DFT results

According to revPBE+D3, Tb3Fe5O12 (Ia-3d) has an elastic stiffness coefficient c33 of 240 GPa, an elastic stiffness coefficient c44 of 66.4 GPa and an elastic stiffness coefficient c66 of 66.4 GPa.